Calculated properties

[LDA] CsRbS2 (cesium rubidium sulfide) in No. 44, neutral vacancy on the Cs sublattice, simulation box of 32 atoms (remark: doubtful: the moment doesn't fit the electron count, so bands are partly filled on this k-mesh): total spin magnetic moment of the cell = 0.542 Bohr magnetons, maximum site-projected spin moment = 0.053 Bohr magnetons
[r²SCAN] FeO4P in No. 5, As replacing P, 1 in every 4 substituted: total spin magnetic moment of the cell = 0.000 Bohr magnetons, maximum site-projected spin moment = 4.080 Bohr magnetons
[HISS] La3Mn2O14Sb3 in No. 166, Ge replacing Sb, 1 in every 6 substituted: total spin magnetic moment of the cell = 19 Bohr magnetons
[BEEF-vdW] HfSnO4 (hafnium tin oxide) in No. 119, neutral vacancy on the Sn sublattice, simulation box of 30 atoms: total spin magnetic moment of the cell = 4 Bohr magnetons, maximum site-projected spin moment = 0.583 Bohr magnetons